Calculated properties

At the DFT (PBE) level, Li4MnFe3As4O16 (Pm, #6) (remark: not the ground state) shows a magnetization M of 0.61 μ_B/atom. At the hybrid DFT (HSE06) level, Li4Cl3Br (C2/m) (under +3% of biaxial strain in the (001) plane ({311} on the underlying cubic axes)) shows a calculated largest energy gap near the Fermi level of 6.766 eV and a calculated HOMO-LUMO gap of 6.766 eV.